Simulation summary

Within transition-state theory on PBEsol with r2SCAN+rVV10's prefactor, a single Pt adatom at a close-packed step on the Al(100) surface (remark: the same calculation in r2SCAN+rVV10 missed its lab check on barriers; the prefactor is assumed, and may be tenfold off) is found to have a rate per path of descending the step by exchange (25 °C) of 6.4e+06 s⁻¹, a rate per path of descending the step by exchange (100 °C) of 8.9e+07 s⁻¹, a rate per path of descending the step by exchange (250 °C) of 1.8e+09 s⁻¹ and a rate per path of descending the step by exchange (400 °C) of 9.6e+09 s⁻¹.

Within transition-state theory on PBEsol with r2SCAN+rVV10's prefactor, a single Mn adatom at an A step (with a square microfacet) of Ag(111) (remark: the same calculation in r2SCAN+rVV10 missed its lab check on barriers; the adatom is metastable, as it's lower once it enters or rearranges the surface; the prefactor is assumed, and may be tenfold off) is found to have a rate per path of descending the step by exchange (25 °C) of 2.1e+08 s⁻¹, a rate per path of descending the step by exchange (100 °C) of 1.3e+09 s⁻¹, a rate per path of descending the step by exchange (250 °C) of 9.9e+09 s⁻¹ and a rate per path of descending the step by exchange (400 °C) of 3.1e+10 s⁻¹.

Within transition-state theory on RPBE with PBEsol's prefactor, a single Co adatom at a close-packed step of Pd(100) (remark: the same calculation in r2SCAN+rVV10 missed its lab check on barriers; the slab's magnetism may be an artefact; the prefactor is assumed, and may be tenfold off) is found to have a rate per path of descending the step by exchange (25 °C) of 5.7e+06 s⁻¹, a rate per path of descending the step by exchange (100 °C) of 8.6e+07 s⁻¹, a rate per path of descending the step by exchange (250 °C) of 1.9e+09 s⁻¹ and a rate per path of descending the step by exchange (400 °C) of 1.1e+10 s⁻¹.

Within transition-state theory on PBEsol, a single Pt adatom at a close-packed step on the Nb(110) surface (remark: the same calculation in r2SCAN+rVV10 missed its lab check on barriers; the prefactor is assumed, and may be tenfold off) is found to have a rate per path of descending the step by exchange (25 °C) of 110 s⁻¹, a rate per path of descending the step by exchange (100 °C) of 11000 s⁻¹, a rate per path of descending the step by exchange (250 °C) of 2.2e+06 s⁻¹ and a rate per path of descending the step by exchange (400 °C) of 4.2e+07 s⁻¹.

Within transition-state theory on RPBE with r2SCAN+rVV10's prefactor, a single Mg adatom at a close-packed step of Au(100) (remark: the same calculation in r2SCAN+rVV10 missed its lab check on barriers; the prefactor is assumed, and may be tenfold off; only a scale, as the barrier is under 3 kT) is found to have a rate per path of descending the step by exchange (250 °C) of 3.8e+11 s⁻¹ and a rate per path of descending the step by exchange (400 °C) of 7.1e+11 s⁻¹.

a single Ir adatom at a close-packed step of Ni(100) was studied in transition-state theory on RPBE (remark: the same calculation in r2SCAN+rVV10 missed its lab check on barriers; the adatom is metastable, as it's lower once it enters or rearranges the surface; the prefactor is assumed, and may be tenfold off), where its rate per path of descending the step by exchange (25 °C) equals 2.5 s⁻¹, its rate per path of descending the step by exchange (100 °C) equals 650 s⁻¹, its rate per path of descending the step by exchange (250 °C) equals 360000 s⁻¹ and its rate per path of descending the step by exchange (400 °C) equals 1.2e+07 s⁻¹.

a single Mn adatom at a close-packed step on the Ta(110) surface was studied in transition-state theory on RPBE with PBEsol's prefactor (remark: the same calculation in r2SCAN+rVV10 missed its lab check on barriers; functionals disagree on its spin; the prefactor is assumed, and may be tenfold off), where its rate per path of descending the step by exchange (25 °C) equals 4.8 s⁻¹, its rate per path of descending the step by exchange (100 °C) equals 1100 s⁻¹, its rate per path of descending the step by exchange (250 °C) equals 520000 s⁻¹ and its rate per path of descending the step by exchange (400 °C) equals 1.6e+07 s⁻¹.

Within transition-state theory on PBEsol, a single Mn adatom at an A step (with a square microfacet) of Ru(0001) (remark: the same calculation in r2SCAN+rVV10 missed its lab check on barriers; the prefactor is assumed, and may be tenfold off) is found to have a rate per path of descending the step by exchange (25 °C) of 15 s⁻¹, a rate per path of descending the step by exchange (100 °C) of 2700 s⁻¹, a rate per path of descending the step by exchange (250 °C) of 1e+06 s⁻¹ and a rate per path of descending the step by exchange (400 °C) of 2.7e+07 s⁻¹.

an adsorbed Sn monomer at a type-B step (triangular microfacet) on Hf(0001) was studied in transition-state theory on r2SCAN+rVV10 with PBEsol's prefactor (remark: this method missed its lab check on barriers; the program warned about an electronic state; the slab's magnetism may be an artefact; the prefactor is assumed, and may be tenfold off), where its rate per path of descending the step by exchange (25 °C) equals 9.8e+09 s⁻¹ and its rate per path of descending the step by exchange (100 °C) equals 2.8e+10 s⁻¹.